DFT results

formula  symmetry  theory  result
NiAl7  Fm-3m  r²SCAN  bulk modulus B 108 GPa
Y2Ir6Si  Fm-3m  r²SCAN  modulus of rigidity (G) 63 GPa; elastic modulus (E) 173 GPa
GeS2  P-3m1  r2SCAN+rVV10  sliding energy barrier 1.44 meV/Å^2
Ta3WN4  P-6m2  GGA-PBEsol  density 15.52 g/cm^3; formation energy ΔEcp relative to the most competing phases 64 meV/atom; Fermi-level density of states 0.36 per eV per atom
Li2PaI6  Pnma  r2SCAN+rVV10  volume per atom 36.5 Å³/atom
NaPd2Si2  I4/mmm  r²SCAN  volume per atom 16.9 Å³/atom
KTi4O3N2  P-6m2  r2SCAN+rVV10  area fraction of the dominant facet family in the Wulff shape 53 %; elongation of the Wulff shape 1; equilibrium crystal shape (ECS) sphericity Ψ 0.79; formation energy E_f of 5 nm NPs -2.335 eV per atom
LiPrO2  P2_1/c  r2SCAN+rVV10  electron density-of-states effective mass 1.83 m0; DOS effective mass md* for holes 2.48 m0; minimum energy separation to the next conduction band for states near the CBM 0.35 eV; minimum directional electron effective mass 0.70 m0; electron effective mass in the heaviest direction 5.94 m0; absolute CBM offset between spin channels 0.00 eV